formula & symmetry & system & functional & remark & result \\
\hline
hydroxylated β-Ga2O3(010), with 5.8 terminal OH and 5.8 bridging OH per nm² & - & surface O atom (bonded to H and Ga, and to Ga of the adsorbate; donating an H bond to O; 0.5 Å below the adsorbate-free surface's top heavy atom; one of 2 alike) beside the adsorbed product of the step O-H* + O-GaMe2* → (O)2GaMe* + CH4 (earlier: GaMe3 binds at O-H and loses Me as CH4), coverage 0.73 per nm² & PBEsol ΔSCF on r2SCAN+rVV10 geometries & its lab check passed, but had no case like this; the product may have lower forms & BE(O 1s) relative to E_vac of the surface prior to adsorption (single-line experimental calibration) 536.37 eV; ΔBE(O 1s) vs. the substrate peak 0.60 eV \\
amorphous oxide of Ga and Zn in the atomic ratio 1:1 & - & Zn atom (bonded to 4 O; 3.48 Å from the defect) at interstitial H (charge +1; as a hydroxyl; nearest metals Ga at 2.4 Å, Zn at 2.7 Å, Ga at 2.8 Å, Zn at 2.8 Å and Ga at 3.4 Å) & HSE06 on r2SCAN geometries & such values missed their lab check; a learned potential made the glass & QCC C_Q for Zn-67 -11.8 MHz \\
amorphous indium gallium zinc oxide with an atomic ratio of In:Ga:Zn = 1:4:1 & - & Zn atom (bonded to 4 O; 3.65 Å from the defect) at an O vacancy (charge 0; the missing O was bonded to 3 Ga; nearest metals Ga at 2.2 Å, Ga at 2.3 Å, Ga at 2.3 Å, Zn at 2.8 Å and Ga at 3.1 Å) & LAK on r2SCAN geometries & such values missed their lab check; a learned potential made the glass; includes a lasting rearrangement of the glass & QCC C_Q for Zn-67 -28.4 MHz \\
alpha-quartz silica & - & C–Li complex (C_O–Li_i), spin-polarized, total moment 1 μB at charge state 0 and 0 μB at charge state -1 & HISS & such barriers missed their lab check, and real ones can be far lower & classical electron trapping barrier from configuration-coordinate potential energy curves, defect charge 0 before capture 1.26 eV; non-radiative electron-capture barrier by Marcus theory, starting from charge state 0 1.28 eV \\
solid Sr(C5Me5)2(thf)2 & - & molecular crystal, space group C2/c, Z = 4 in the primitive cell & rev-vdW-DF2 & this method missed its lab check on differences between like compounds; melting and decomposition are ignored; this method overstates metal-organics' vapor pressures, on average over tenfold; this functional's sublimation energies depend on the pseudopotentials & common logarithm of the equilibrium vapor pressure in Pa at 25 °C -11.8; common logarithm of the equilibrium vapor pressure in Pa at 225 °C 0.4; common logarithm of the equilibrium vapor pressure in Pa at 275 °C 2.1; common logarithm of the equilibrium vapor pressure in Pa at 325 °C 3.4; sublimation temperature at 1 Torr vapor pressure 550 K \\
2×1-reconstructed Si0.5Ge0.5(100) surface, one Cl per dimer atom & - & etch step (*Si)GeCl3 + Cl(g) → *Si• + GeCl4(g) (Cl• breaking the last Ge-Si back bond, from the Ge side; once the site has reacted with 2 Cl2), starting geometry around one Ge atom: Ge-Cl bonds of 2.17, 2.18 and 2.19 Å, Ge-Si bond of 2.53 Å, in a cell of 1.22 nm² & HSE06-D3(BJ)//r2SCAN+rVV10 with a ωB97M-V cluster correction & not checked against measurements; includes the strain of a crowded layer; one random arrangement of the alloy; without the halogen atom's spin-orbit coupling & pre-reaction adsorption energy, negative for a bound state -0.20 eV; reaction energy from the separated reactants to the separated products -3.51 eV; final-state energy before desorption, relative to the separated reactants -3.92 eV \\
one HCl molecule on free-standing monolayer h-BN with a triangular 16-atom hole (ten B and six N) whose 12 rim atoms are replaced by O & - & at the top of the barrier to passing through, sides of the relaxed defect inequivalent, one called upper & r2SCAN+rVV10 & - & aperture widening (avg. in-plane shift of nearest atoms away from guest) 0.00 Å; maximum displacement d_max of any atom in the sheet 0.02 Å; deformation energy E_def of the sheet 0.01 eV; total spin magnetic moment 0.00 Bohr magnetons \\
zinc-blende boron arsenide & - & Mn substitutional on B, spin-polarized, total moment 4 μB at charge state 0 and 5 μB at charge state -1 & HSE06 hybrid DFT & - & (-1/0) charge transition level above the VBM 0.49 eV; (-1/0) charge transition level below the CBM 1.34 eV \\
trigonal Nb2N (diniobium nitride) & P-31m, #162 & Cd substitutional on N, most stable of the symmetry-inequivalent sites & r2SCAN meta-GGA & not checked against measurements & Cd impurity formation energy, referenced to bulk Cd and N2 9.42 eV \\
bare Ge(100), with buckled dimers (p(2×2)) & - & one impact of a neutral 50 eV Ar atom, incident along the normal, on a line that passes 0.78 Å from Ge 3.0 Å below the top and 1.28 Å from Ge 4.4 Å below the top, slab at 0 K, at the moment of the greatest force on the projectile & r2SCAN meta-GGA & not checked against measurements; one trajectory, not a mean & E_pot relative to the resting slab plus the isolated projectile 24.03 eV \\
β-Si3N4(0001) with 6.0 NH2 and 6.0 NH per nm² & - & band of the antisymmetric Si-N stretch of NH2 bonded to two Si (one mode per cell) at the reacting site after the step N-H* + MoF6 → N-MoF5* + HF, 1.5 nm² cell & r2SCAN+rVV10 & other bonds also changed, which the equation doesn't show; the product may have lower forms & mean bond length ⟨r⟩ of the stretching bonds 1.825 Å; Cartesian interatomic force constant along the bond 9.8 eV/Å² \\
bare Ru(0001) & - & O atom (bonded to N, and to Ru of the surface) of intact adsorbed Co(CO)3(NO), coverage 0.99 per nm² & PBEsol ΔSCF on r2SCAN+rVV10 geometries & its lab check passed, but had no case like this; partly dissociated, with a bond stretched by over 18% & O 1s binding energy (referenced to the Fermi level, calibrated to one measured line) 530.81 eV \\